DFT results

V_As near the In0.5Al0.5As/In0.5Ga0.5As(001) interface, with the In0.5Al0.5As pseudomorphic, In0.5Al0.5As side of interface 1, d = 5.1 Å, NN = 2 Al + 2 In / hybrid DFT (HSE06) (remark: one site in one model; one charge is only metastable; the defect moves or rebonds away from this site; not converged with the cell's size; this method missed its lab check) / (-1/-3) charge transition level above the VBM of In0.5Ga0.5As 1.21 eV / E_c − E(-1/-3), In0.5Ga0.5As -0.69 eV / (-1/-3) charge transition level above the VBM of In0.5Al0.5As 1.43 eV / E_c − E(-1/-3), In0.5Al0.5As -0.09 eV
amorphous In-Ga-Zn oxide (In:Ga:Zn = 5:1:3), In atom (bonded to 5 O; 3.42 Å from the defect) at two interstitial H from a split H2 (charge 0; as one H on metal and a hydroxyl; the metals nearest to either H are Zn at 1.7 Å, Zn at 2.0 Å, In at 2.5 Å, In at 2.6 Å and In at 2.6 Å) / DFT (r2SCAN) (remark: not checked against measurements; a learned potential made the glass; with the core hole its sign may differ) / In 1s binding energy shift in the initial-state approximation, relative to the In mean in the pristine film -0.03 eV / ΔE_B(In 1s, initial state) with respect to the same site in the defect-free cell -0.04 eV